According to r2SCAN meta-GGA, Ba2RhO4 [I41/acd] has an average phonon frequency of 251 1/cm, a first-moment Debye temperature of 481 K, a largest gap in the vibrational density of states (VDOS) of 37 1/cm, a zero-point energy (ZPE) of 46.6 meV atom⁻¹ and a specific isochoric heat capacity c$_{v}$ at T = 298 K of 0.342 J/(g K). At the r2SCAN+rVV10 level, Cd$_{2}$HgTe$_{3}$ [Cmc2$_{1}$] shows a Hg phonon band center of 58 1/cm, a Cd phonon band center of 94 1/cm and a Te phonon band center of 108 1/cm. At the r2SCAN meta-GGA level, CdEuB$_{5}$O$_{10}$ [P2$_{1}$/c] shows a Eu phonon band center of 123 1/cm, a Cd phonon band center of 137 1/cm, a B phonon band center of 867 1/cm and an O phonon band center of 565 1/cm. At the r2SCAN+U level, CrSO$_{4}$F [P-1] shows a Cr phonon band center of 320 1/cm, a S phonon band center of 695 1/cm, an O phonon band center of 536 1/cm and a F phonon band center of 340 1/cm. At the r2SCAN+U level, W$_{2}$NiMgO$_{8}$ [P1] shows a Mg phonon band center of 327 1/cm, a Ni phonon band center of 204 1/cm, a W phonon band center of 200 1/cm and an O phonon band center of 488 1/cm. At the r2SCAN meta-GGA level, IrNi$_{4}$ [I4/m] shows a Ni phonon band center of 204 1/cm and an Ir phonon band center of 132 1/cm. At the r2SCAN meta-GGA level, CoNbB$_{2}$ [Pnma] shows a Nb phonon band center of 208 1/cm, a Co phonon band center of 246 1/cm and a B phonon band center of 585 1/cm. At the r2SCAN meta-GGA level, NiPbIO$_{6}$ [P312] shows an average phonon frequency of 359 1/cm, a first-moment Debye temperature of 689 K, a largest gap in the vibrational density of states (VDOS) of 34 1/cm, a zero-point energy (ZPE) of 66.8 meV atom⁻¹ and a specific isochoric heat capacity c$_{v}$ at T = 298 K of 0.347 J/(g K). According to r2SCAN meta-GGA, Al$_{2}$CaGe$_{2}$O$_{8}$ [P-3] has a Ca phonon band center of 200 1/cm, an Al phonon band center of 487 1/cm, a Ge phonon band center of 306 1/cm and an O phonon band center of 484 1/cm. According to r2SCAN+rVV10, GaCd$_{2}$AgSe$_{2}$S$_{2}$ [Cm] has an Ag phonon band center of 68 1/cm, a Cd phonon band center of 102 1/cm, a Ga phonon band center of 161 1/cm, a Se phonon band center of 155 1/cm and a S phonon band center of 240 1/cm. At the r2SCAN+rVV10 level, Y3In3HfSe8 [R-3m] shows an Y phonon band center of 143 1/cm, an In phonon band center of 54 1/cm, a Hf phonon band center of 103 1/cm and a Se phonon band center of 133 1/cm. According to r2SCAN+rVV10, Cu2CrTe4 [I-42m] has a Cu phonon band center of 150 1/cm, a Cr phonon band center of 232 1/cm and a Te phonon band center of 96 1/cm.